Calculated properties

diffusion of the pair of substitutional C and a vacancy on Si sites in bulk tetragonal WSi2; r²SCAN (remark: this method missed its lab check); migration energy: 1.73 eV
bare Cu2O(111), Hf atom (bonded to 3 N and 5 C, and to O of the surface) of intact adsorbed HfCp(NMe2)3, coverage 0.81 per nm²; PBEsol ΔSCF on r2SCAN+rVV10 geometries (remark: not checked against measurements; another termination may be more stable; the surface is metastable, as it has a lower form; partly dissociated, with a bond stretched by over 18%; less sure, as electrons probably drifted into a level that the hole pulls down; less sure for a transition metal in a compound); ΔE<sub>B</sub>(Hf 4f7/2) vs. gas-phase CpHf[N(CH3)2]3 (Hf bonded to 3 N and 5 C): 0.81 eV
reaction Ru(cymene)(chd)* + O* → Ru(cyclo[C(CH(CH3)2)CHCHC(CH2)CHCH])(chd)* + OH* on Ru(0001) precovered with 7.5 O per nm², 1.59 nm² cell, chd: 1,3-cyclohexadiene, cymene: p-cymene; rev-vdW-DF2; C-H bond length in the transition state (breaking bond): 1.36 angstrom; H-O bond length in the transition state (forming bond): 1.29 angstrom; transition-state imaginary-mode wavenumber with immobile slab atoms, sign dropped: 1478 cm-1; net charge on the adsorbate at the saddle point (Bader partitioning): -0.25 e; E<sub>ZPE</sub>(TS) − E<sub>ZPE</sub>(IS): -0.16 eV
ruthenium monosilicide (RuSi) (Pm-3m), Rh impurity, rich limits from the elemental reference phases or the onset of spontaneous vacancy formation, neglecting secondary compound phases; optB86b-vdW on r2SCAN geometries (remark: not checked against measurements); equilibrium E<sub>a</sub> for interstitial diffusion from the ground-state site, Ru-rich: 7.40 eV; equilibrium E<sub>a</sub> for interstitial diffusion from the ground-state site, Si-rich: 8.00 eV